Calculated properties

one-shot HSE06 on r2SCAN+rVV10 orbitals and geometries gives a free-standing rock-salt (Fm-3m) MgO(100) slab with 7 cation layers (dopants in the surface cation layer: 1 Be for Mg in a bare 3×3 cell of 79 Å²) (remark: the same calculation in r2SCAN+rVV10 missed its lab check) a segregation energy of Be from the film's middle, negative if favorable of -0.221 eV per Be.

LDA on r2SCAN+rVV10 geometries predicts that a free-standing HfO$_2$ slab (parent phase: polar orthorhombic Pca21, orientation: (100), cation layers: 6) (1 Be_Hf (2nd cation layer) + 1 V_O per 1×2 cell, cell area 51 Å², clean slab, polar axis ∥ [001]) (remark: the same calculation in r2SCAN+rVV10 missed its lab check; the doped film is only metastable with the dopants in the middle; includes a rearrangement of a face with the dopants in the middle) has a segregation energy of Be from the film's middle, negative if favorable of -0.793 eV per Be.